compound  method  remark  result
amorphous Si₀.₅₆La₀.₃₈Mg₀.₀₆O₁.₇₅  HSE06  a learned potential made the glass  theoretical electronic band gap taking tail states into account 5.61 eV
amorphous Sn46In27Al16Zn11 oxide  r2SCAN with HSE06's shift  a learned potential made the glass  theoretical Tauc gap energy ET 2.39 eV; refractive index n at λ = 633 nm 2.033